First-principles data

[rev-vdW-DF2//r2SCAN+rVV10] clean (111) surface of copper, (2,4-dimethylpentadienyl)(ethylcyclopentadienyl)ruthenium adsorbed on a full inhibitor layer of butanethiol (bound by BuSH → C4H9S* + ½ H2; 6.1 per nm²), 1.48 nm² supercell (remark: not checked against measurements): E_ads of the molecule (negative = bound) = -0.40 eV
[optB88-vdW//r2SCAN+rVV10] bare Ru(0001), reaction NiCp2 → C10H9Ni* + H* (by C-H scission; NiCp2 = bis(cyclopentadienyl)nickel) at a full inhibitor layer of (dimethylamino)trimethylsilane (bound by SiMe3(NMe2) → SiC5H14N* + ½ H2; 1.9 per nm²), 1.57 nm² cell (remark: not checked against measurements; the inhibitors move aside, over an unknown barrier): ΔE_rxn (separated reactants → adsorbed products) = -0.99 eV
[optB88-vdW//r2SCAN+rVV10] clean (110) surface of tungsten, reaction [C4H9S]* + HfCp(NMe2)3 → NMe2* + [C4H9S]Hf(C5H5)(NMe2)2 (HfCp(NMe2)3 = (cyclopentadienyl)tris(dimethylamido)hafnium) at a full inhibitor layer of butanethiol (bound by BuSH → C4H9S* + ½ H2; 6.1 per nm²), 1.48 nm² supercell (remark: not checked against measurements; an inhibitor lifts off the surface, over an unknown barrier; from a constrained structure, not a true saddle): transition-state energy relative to the separated reactants = 7.91 eV, ETS − EIS, with the adsorbed state as initial state (IS) = 8.63 eV
[rev-vdW-DF2//r2SCAN+rVV10] wurtzite CoO(0001) with 5.7 bridging OH per nm² (a model of cobalt's native oxide), carrying the product of MoO2Cl2 → MoO2Cl* + Cl*, H2 adsorbed, 1.40 nm² supercell (remark: not checked against measurements; this method nearly closes the oxide's gap): E_ads of the molecule (negative = bound) = -0.06 eV
[transition-state theory on optB88-vdW//r2SCAN+rVV10] pristine TiN(100), ZrCl4 adsorbed on a full inhibitor layer of aniline (bound by aniline → C6H6N* + ½ H2; 4.5 per nm²), less one molecule per cell,, 1.78 nm² surface unit cell, gas-phase pressure of 10 Pa (remark: not checked against measurements; its electronic state is in doubt; with estimated vibrations): log10 θeq of the intact molecule at 250 °C, neglecting reactions = -0.8
[transition-state theory on r2SCAN+rVV10] methylated amorphous SiO2 (a model of SiOCH), with 2.8 Si-CH3 and 1.4 OH per nm², carrying the product of O-H* + Ru(EtCp)(NC4H4) → O-Ru(EtCp)* + pyrrole, reaction Ru(EtCp)* + H2 → RuH* + EtCpH, 1.45 nm² surface unit cell, gas-phase pressure of 10 Pa (remark: not checked against measurements; from a constrained structure, not a true saddle; one patch of a glass that a learned potential made; the adsorbed and transition states count from slightly different forms of the surface; the reference surface relaxed to a lower form; the slab may have a lower form; with estimated vibrations): activation energy for reaction out of the adsorbed state from the Arrhenius equation at 250 °C = 1.03 eV, log10 of the frequency factor for reaction of the adsorbed molecule in s⁻¹ at 250 °C = 13.0, lg(k/s⁻¹) for the reaction starting from the adsorbed state, 250 °C = 3.1
[r2SCAN+rVV10] hydroxylated monoclinic HfO2(-111), with 2.3 terminal OH and 2.3 bridging OH per nm², MoO2Cl2 adsorbed on a full inhibitor layer of aniline (bound by aniline + OH* → C6H6N* + H2O; 4.6 per nm²), less one molecule per cell,, 1.31 nm² cell (remark: not checked against measurements): E_ads of the molecule (negative = bound) = -1.33 eV
[r2SCAN+rVV10] β-Si3N4(0001) surface with 6.0 Cl atoms and 6.0 NH groups per nm², reaction Cl* + Hf(NMe2)4 → NMe2* + HfCl(NMe2)3 (Hf(NMe2)4 = tetrakis(dimethylamido)hafnium), 1.50 nm² supercell: product-state length of the newly formed N–Si bond = 1.71 angstrom
[ωB97M-V//r2SCAN+rVV10] hydroxylated (0001) surface of hexagonal La2O3 with 10.0 OH groups per nm², reaction O-H* + HfCp(NMe2)3 → O-Hf(C5H5)(NMe2)2* + HNMe2 (HfCp(NMe2)3 = (cyclopentadienyl)tris(dimethylamido)hafnium), 1.20 nm² supercell (remark: r2SCAN+rVV10 missed its lab check on barriers; includes a rearrangement of the surface; the slab has a lower form; the surface has many forms, and lower ones may exist): ETS − EIS, with the adsorbed state as initial state (IS) = 0.35 eV
[transition-state theory on r2SCAN+rVV10] amorphous Al2O3 film surface with an areal OH density of 7.2/nm², reaction O-H* + Ru(C6H6)(chd) → O-Ru(C6H6)(chd·H)* (Ru(C6H6)(chd) = (benzene)(1,3-cyclohexadiene)ruthenium), 1.11 nm² surface unit cell, gas-phase pressure of 10 Pa (remark: this method missed its lab check on sticking probabilities; a lower path may exist; one patch of a glass that a learned potential made; other bonds change too; the slab has a lower form): lg(k_rev/s⁻¹), T = 250 °C = 3.6
[optB88-vdW//r2SCAN+rVV10] distorted cubic TaN(100), bare, reaction MoO2(acac)2 → C10H13MoO6* + H* (by C-H scission, with the H going to the surface's N; MoO2(acac)2 = bis(acetylacetonato)dioxomolybdenum), 1.54 nm² supercell (remark: r2SCAN+rVV10 missed its lab check on barriers; a structure isn't fully relaxed; crowded by its periodic images; its electronic state is in doubt; other bonds change too; the adsorbed molecule has a nearly broken bond; the ideal slab's distortion is peculiar to this cell): ETS − EIS, with the adsorbed state as initial state (IS) = 1.10 eV
[transition-state theory on HSE06-D3(BJ)//r2SCAN+rVV10] Si(100)-2×1 fully covered by H–Si–Si–NH2 dimers with the same orientation along the row, reaction Si-H* + Ru(EtCp)2 → Si-Ru(EtCp)* + EtCpH (Ru(EtCp)2 = bis(ethylcyclopentadienyl)ruthenium) at a full inhibitor layer of butanethiol (bound by BuSH + NH2* → C4H9S* + NH3; 3.4 per nm²), less one molecule per cell,, 1.18 nm² surface unit cell, gas-phase pressure of 10 Pa (remark: not checked against measurements; a spectator ligand has slipped on or left its metal; an unconfirmed saddle; crowded by its periodic images; with estimated vibrations): activation energy for reaction out of the adsorbed state from the Arrhenius equation at 250 °C = 2.58 eV, lg(k/s⁻¹) for the reaction starting from the adsorbed state, 250 °C = -13.8
[RPBE//r2SCAN+rVV10] disordered RuO2 layer on Ru(0001), with 3.8 OH per nm² (a model of ruthenium's native oxide), reaction RuCpEt(CO)2 → Ru(C5H5)Et(CO)* + CO* (RuCpEt(CO)2 = dicarbonyl(cyclopentadienyl)(ethyl)ruthenium), 1.57 nm² cell (remark: not checked against measurements; its electronic state is in doubt; one patch of a glass that a learned potential made): ΔE_rxn (separated reactants → adsorbed products) = 1.65 eV
[rev-vdW-DF2//r2SCAN+rVV10] 4H-SiC(0001), with one H on each top Si atom, reaction Si-H* + Ru(PhEt)(Et-chd) → Si-Ru(Et-chd)(PhEt·H)* (Ru(PhEt)(Et-chd) = (1-ethyl-1,4-cyclohexadiene)(ethylbenzene)ruthenium), 0.98 nm² cell (remark: r2SCAN+rVV10 missed its lab check on barriers; a higher saddle may lie on the way; a lower path may exist; on the hexagonally stacked one of this polytype's two terraces): transition-state energy relative to the separated reactants = 1.85 eV
[transition-state theory on optB88-vdW//r2SCAN+rVV10] clean (111) surface of platinum, reaction Ru(EtCp)(NC4H4) → Ru(EtCp)* + NC4H4* (Ru(EtCp)(NC4H4) = (ethylcyclopentadienyl)(pyrrolyl)ruthenium), 1.07 nm² surface unit cell, gas-phase pressure of 10 Pa (remark: r2SCAN+rVV10 missed its lab check on sticking probabilities; a lower, reacted state exists; its electronic state is in doubt; with estimated vibrations): lg(k/s⁻¹) for the reaction starting from the adsorbed state, 250 °C = 7.6
[transition-state theory on HSE06-D3(BJ)//r2SCAN+rVV10] amorphous MoO3 with 4.1 × 10¹⁴ OH/cm² (model of Mo native oxide), reaction [C4H9O3P]H* + Ru(EtCp)2 → [C4H9O3P]Ru(EtCp)* + EtCpH (Ru(EtCp)2 = bis(ethylcyclopentadienyl)ruthenium) at a full inhibitor layer of butylphosphonic acid (bound by BuPO3H2 + OH* → PC4H10O3* + H2O; 3.4 per nm²), less one molecule per cell,, 1.46 nm² surface unit cell, gas-phase pressure of 10 Pa (remark: not checked against measurements; its electronic state is in doubt; may be too low, as electrons probably enter the slab's coarsely sampled conduction band; one patch of a glass that a learned potential made; the reference layer relaxed to a lower form; with estimated vibrations): Arrhenius activation energy for desorption of the gaseous product at 250 °C = 1.53 eV, log10 k_des (k_des in s⁻¹) for the gaseous product at 250 °C = 3.9
[HSE06-D3(BJ)//r2SCAN+rVV10] Si0.5Ge0.5(100) with OH on each dimer's Si and H on its Ge, on alternate sides of the row, reaction O-H* + RuO4 → O-RuO3(OH)*, 1.22 nm² supercell (remark: r2SCAN+rVV10 missed its lab check on barriers; a lower path may exist; one random arrangement of the alloy): transition-state energy relative to the separated reactants = -0.35 eV
[transition-state theory on optB88-vdW//r2SCAN+rVV10] clean (110) surface of molybdenum, reaction [C4H9S]* + ZnEt2 → Et* + [C4H9S]ZnEt (ZnEt2 = diethylzinc) at a full inhibitor layer of butanethiol (bound by BuSH → C4H9S* + ½ H2; 5.9 per nm²), 1.54 nm² surface unit cell, gas-phase pressure of 10 Pa (remark: not checked against measurements; from a constrained structure, not a true saddle; the products lie above the transition state; the top may be a constrained point on the way into the layer; with estimated vibrations): log10 of the net rate per site in s⁻¹ at 150 °C, for this reaction in the absence of competing ones = -30.7, log10 of the net rate per site in s⁻¹ at 250 °C, for this reaction in the absence of competing ones = -24.0, log10 of the net rate per site in s⁻¹ at 350 °C, for this reaction in the absence of competing ones = -19.4